At the detailed balance with unit sticking on RPBE//rev-vdW-DF2 level, HCOOH* on Mo(321) (remark: the same calculation in rev-vdW-DF2 missed its lab check on binding energies) shows a log10 of the desorption rate constant in s⁻¹ (200 °C) of 6.3, a log10 of the desorption rate constant in s⁻¹ (300 °C) of 8.2 and a log10 of the desorption rate constant in s⁻¹ (400 °C) of 9.5.